When a Nb-for-Ta substitution (NbTa) in AlB2-type tantalum diboride (x_Nb = 25%) is calculated with r²SCAN, the cell length a is 3.094 angstrom, the lattice parameter c is 3.316 angstrom, the average distance from the impurity site to the 12 nearest atoms is 2.438 angstrom and the per-atom volume change ΔV/V0 is 0.242 %.

When a Nb-for-Ti substitution (NbTi) in trigonal Hf2TiSe6 [P-3m1, no. 164] (1-in-4 replacement) is calculated with r²SCAN+D3(BJ), the DOS within ~0.4 eV of EF is 0.184 states/eV per atom.